First-principles data

## orthorhombic RuTiAs (space group Ima2, No. 46)
r2SCAN results
E<sub>f</sub>: -0.80 eV/atom

## chalcopyrite InAgTe<sub>2</sub>
r2SCAN+rVV10 results
E<sub>f</sub>: -0.33 eV/atom
observed: formation enthalpy = -123 kJ/mol

## orthorhombic Mg<sub>3</sub>K<sub>2</sub>SiP<sub>4</sub> (space group C222, No. 21)
r2SCAN results
E<sub>f</sub>: -0.69 eV/atom

## orthorhombic GaCoTb (space group Pnma, No. 62)
r2SCAN results
E<sub>f</sub>: -0.40 eV/atom

## tetragonal Al<sub>2</sub>Ag<sub>2</sub>Dy (space group P4/nmm, No. 129)
r2SCAN results
E<sub>f</sub>: -0.34 eV/atom

## CsB6 (space group Pm-3m)
r2SCAN results
E<sub>f</sub>: 0.13 eV/atom

## tetragonal Ni<sub>2</sub>ThGe<sub>2</sub> (space group I4/mmm, No. 139)
r2SCAN results
E<sub>f</sub>: -0.72 eV/atom

## MnP3O9 (space group Cc)
r2SCAN+U results
E<sub>f</sub>: -2.34 eV/atom

## hexagonal Pd<sub>2</sub>GdBaP<sub>2</sub> (space group P6<sub>3</sub>/mmc, No. 194)
r2SCAN results
E<sub>f</sub>: -1.23 eV/atom

## LiAl2Te3I (space group Pma2)
r2SCAN+rVV10 results
E<sub>f</sub>: -0.74 eV/atom

## orthorhombic AlFeSi<sub>2</sub> (space group Cmce, No. 64)
r2SCAN results
E<sub>f</sub>: -0.10 eV/atom

## BeAg2SiTe4 (space group No. 82)
r2SCAN results
E<sub>f</sub>: -0.20 eV/atom

## monoclinic MnAg<sub>2</sub>SiSe<sub>4</sub> (space group Pc, No. 7)
r2SCAN results
E<sub>f</sub>: -0.50 eV/atom

## Al2GeO5 (space group Pnnm)
HSE06 results
E<sub>f</sub>: -2.62 eV/atom

## monoclinic Nb<sub>5</sub>C<sub>2</sub> (space group C2/c, No. 15)
r2SCAN results
E<sub>f</sub>: -0.42 eV/atom

## orthorhombic RuTi<sub>3</sub> (space group Immm, No. 71)
r2SCAN results
E<sub>f</sub>: -0.43 eV/atom

## tetragonal GeSiO<sub>4</sub> (space group I-4, No. 82)
r2SCAN results
E<sub>f</sub>: -2.37 eV/atom

## Ba3PbCl4F4 (space group P4mm)
r2SCAN results
E<sub>f</sub>: -3.23 eV/atom

## rhombohedral LaCsTe<sub>2</sub> (space group R-3m, No. 166)
r2SCAN+rVV10 results
E<sub>f</sub>: -1.76 eV/atom

## CuPt-type AgPd
r2SCAN results
E<sub>f</sub>: -0.08 eV/atom

## rhombohedral Sn<sub>3</sub>MnCs<sub>2</sub>O<sub>8</sub> (space group R3m, No. 160)
HSE06 results
E<sub>f</sub>: -1.69 eV/atom

## tetragonal TiZr<sub>3</sub>O<sub>8</sub> (space group I-42m, No. 121)
r2SCAN results
E<sub>f</sub>: -3.62 eV/atom

## zincblende CuBr
r2SCAN+rVV10 results
E<sub>f</sub>: -0.30 eV/atom
observed: formation enthalpy = -104.6 kJ/mol (sphalerite)

## Fe4Ni (space group R-3m)
r2SCAN results
E<sub>f</sub>: -0.04 eV/atom

## monoclinic Mo<sub>4</sub>BaSb<sub>2</sub>O<sub>16</sub> (space group C2/c, No. 15)
r2SCAN+rVV10 results
E<sub>f</sub>: -2.13 eV/atom

## ScInS3 (space group I41/amd)
r2SCANh results
E<sub>f</sub>: -1.49 eV/atom

## RaMn2Sb2 (space group P-3m1)
r2SCAN results
E<sub>f</sub>: -0.63 eV/atom

## tetragonal Zn<sub>3</sub>RhSr (space group P4/nmm, No. 129)
r2SCAN results
E<sub>f</sub>: -0.38 eV/atom

## Ta2Te (space group P4/nmm)
rev-vdW-DF2 results
E<sub>f</sub>: -0.20 eV/atom

## tetragonal GeV<sub>3</sub>O<sub>9</sub> (space group P4/ncc, No. 130)
r2SCAN+U results
E<sub>f</sub>: -2.21 eV/atom

## tetragonal GaGe<sub>2</sub>Sb (space group I-42d, No. 122)
r2SCAN+rVV10 results
E<sub>f</sub>: 0.01 eV/atom

## monoclinic Mo<sub>2</sub>Ca<sub>3</sub>O<sub>7</sub> (space group Cc, No. 9)
r2SCAN+U results
E<sub>f</sub>: -2.74 eV/atom